Calculated properties

Q: What does r²SCAN molecular dynamics give for a recoiling N atom in BN (hexagonal BN structure, bonded to 3 B, 192-atom cell at 0 K, at r2SCAN+rVV10's lattice, kicked about 3° off [10-10], 57° from pointing at a bonded neighbour, on a line that passes 0.1 Å from the B atom 2.9 Å ahead)?
A: The peak kinetic energy of any non-PKA atom (32.6 eV recoil) is 2.5 eV and the peak kinetic energy of any non-PKA atom (35.7 eV recoil) is 3.5 eV.